DFT results

We ran r²SCAN+rVV10 on C26H18Br2Cl2CuN4O6S2 in P-1 and found that its electric field gradient Vzz at Cu is 4.14 ×10²¹ V/m², its asymmetry parameter η of the Cu EFG tensor is 0.77, its magnitude of e²qQ/h at the Cu site is 22.0 MHz, its maximum copper nuclear quadrupole resonance (NQR) frequency is 12.1 MHz, its electric field gradient Vzz at S is 4.63 ×10²¹ V/m² and its asymmetry parameter η of the S EFG tensor is 0.11.

When Rb3B6O10Br in R3m is calculated with r²SCAN, the electric field gradient Vzz at Rb is 4.06 ×10²¹ V/m², the asymmetry parameter η of the Rb EFG tensor is 0.37, the magnitude of e²qQ/h at the Rb site is 13.1 MHz, the maximum rubidium nuclear quadrupole resonance (NQR) frequency is 6.69 MHz, the electric field gradient Vzz at Br is -1.03 ×10²¹ V/m² and the asymmetry parameter η of the Br EFG tensor is 0.00.

We ran r²SCAN on Ta2NbMn3 in P4/mmm and found that its electric field gradient Vzz at Ta is 0.26 ×10²¹ V/m², its asymmetry parameter η of the Ta EFG tensor is 0.00, its magnitude of e²qQ/h at the Ta site is 20.0 MHz, its maximum tantalum nuclear quadrupole resonance (NQR) frequency is 4.30 MHz, its electric field gradient Vzz at Nb is -0.25 ×10²¹ V/m² and its asymmetry parameter η of the Nb EFG tensor is 0.00.

When LaHfPd6 in P4/mmm is calculated with r²SCAN, the electric field gradient Vzz at La is -0.96 ×10²¹ V/m², the asymmetry parameter η of the La EFG tensor is 0.00, the magnitude of e²qQ/h at the La site is 4.77 MHz, the maximum lanthanum nuclear quadrupole resonance (NQR) frequency is 1.02 MHz, the electric field gradient Vzz at Hf is -3.29 ×10²¹ V/m² and the asymmetry parameter η of the Hf EFG tensor is 0.00.

When LaSbF8 in P21/m is calculated with r²SCAN, the electric field gradient Vzz at La is 11.8 ×10²¹ V/m², the asymmetry parameter η of the La EFG tensor is 0.77, the magnitude of e²qQ/h at the La site is 58.6 MHz, the maximum lanthanum nuclear quadrupole resonance (NQR) frequency is 11.8 MHz, the electric field gradient Vzz at Sb is -6.00 ×10²¹ V/m² and the asymmetry parameter η of the Sb EFG tensor is 0.30.

We ran r²SCAN on La2FeCo2 in Immm and found that its electric field gradient Vzz at La is 7.52 ×10²¹ V/m², its asymmetry parameter η of the La EFG tensor is 0.94, its magnitude of e²qQ/h at the La site is 37.5 MHz, its maximum lanthanum nuclear quadrupole resonance (NQR) frequency is 7.26 MHz, its electric field gradient Vzz at Fe is 4.53 ×10²¹ V/m² and its asymmetry parameter η of the Fe EFG tensor is 0.36.

When (SBr3)(AsF6) in P21/c is calculated with r²SCAN+rVV10, the electric field gradient Vzz at As is -1.18 ×10²¹ V/m², the asymmetry parameter η of the As EFG tensor is 0.47, the magnitude of e²qQ/h at the As site is 8.86 MHz, the maximum arsenic nuclear quadrupole resonance (NQR) frequency is 4.59 MHz, the electric field gradient Vzz at S is -15.3 ×10²¹ V/m² and the asymmetry parameter η of the S EFG tensor is 0.05.

When TlSrUCl6 in P-31c is calculated with r²SCAN+U, the electric field gradient Vzz at Tl is 1.78 ×10²¹ V/m², the asymmetry parameter η of the Tl EFG tensor is 0.00, the electric field gradient Vzz at Sr is 2.05 ×10²¹ V/m², the asymmetry parameter η of the Sr EFG tensor is 0.00, the magnitude of e²qQ/h at the Sr site is 15.1 MHz and the maximum strontium nuclear quadrupole resonance (NQR) frequency is 2.52 MHz.

When MgMnHfSe4 in Imma is calculated with r²SCAN, the electric field gradient Vzz at Mg is 0.63 ×10²¹ V/m², the asymmetry parameter η of the Mg EFG tensor is 0.88, the magnitude of e²qQ/h at the Mg site is 3.02 MHz, the maximum magnesium nuclear quadrupole resonance (NQR) frequency is 0.814 MHz, the electric field gradient Vzz at Mn is 3.09 ×10²¹ V/m² and the asymmetry parameter η of the Mn EFG tensor is 0.07.

When RbPaF6 in Cmme is calculated with r²SCAN+rVV10, the electric field gradient Vzz at Rb is -1.31 ×10²¹ V/m², the asymmetry parameter η of the Rb EFG tensor is 0.53, the magnitude of e²qQ/h at the Rb site is 4.22 MHz, the maximum rubidium nuclear quadrupole resonance (NQR) frequency is 2.20 MHz, the electric field gradient Vzz at Pa is -34.4 ×10²¹ V/m² and the asymmetry parameter η of the Pa EFG tensor is 0.51.

We ran r²SCAN on Na4Mn3CrSe8 in R-3m and found that its electric field gradient Vzz at Mn is 0.61 ×10²¹ V/m², its asymmetry parameter η of the Mn EFG tensor is 0.25, its magnitude of e²qQ/h at the Mn site is 4.87 MHz, its maximum manganese nuclear quadrupole resonance (NQR) frequency is 1.44 MHz, its electric field gradient Vzz at Cr is 0.53 ×10²¹ V/m² and its asymmetry parameter η of the Cr EFG tensor is 0.00.

We ran r²SCAN on Ag5BiS4 in Immm and found that its electric field gradient Vzz at Bi is 2.86 ×10²¹ V/m², its asymmetry parameter η of the Bi EFG tensor is 0.49, its magnitude of e²qQ/h at the Bi site is 29.2 MHz and its maximum bismuth nuclear quadrupole resonance (NQR) frequency is 4.77 MHz.

When La4PTe3 in I4/mmm is calculated with r²SCAN+rVV10, the electric field gradient Vzz at P is -3.08 ×10²¹ V/m² and the asymmetry parameter η of the P EFG tensor is 0.00.

When K2Ge(OH)6 in R-3 is calculated with r²SCAN, the electric field gradient Vzz at H is 3.83 ×10²¹ V/m², the asymmetry parameter η of the H EFG tensor is 0.04, the magnitude of e²qQ/h at the H site is 0.265 MHz and the maximum hydrogen nuclear quadrupole resonance (NQR) frequency is 0.201 MHz.

We ran r²SCAN+U on CuZn2F6 in Pnnm and found that its electric field gradient Vzz at Cu is 28.0 ×10²¹ V/m², its asymmetry parameter η of the Cu EFG tensor is 0.06, its magnitude of e²qQ/h at the Cu site is 149 MHz, its maximum copper nuclear quadrupole resonance (NQR) frequency is 74.6 MHz, its electric field gradient Vzz at Zn is -1.18 ×10²¹ V/m² and its asymmetry parameter η of the Zn EFG tensor is 0.42.

We ran r²SCAN on CrCo5P in P4/mmm and found that its electric field gradient Vzz at Cr is -0.43 ×10²¹ V/m², its asymmetry parameter η of the Cr EFG tensor is 0.00, its magnitude of e²qQ/h at the Cr site is 1.56 MHz, its maximum chromium nuclear quadrupole resonance (NQR) frequency is 0.780 MHz, its electric field gradient Vzz at P is 2.26 ×10²¹ V/m² and its asymmetry parameter η of the P EFG tensor is 0.00.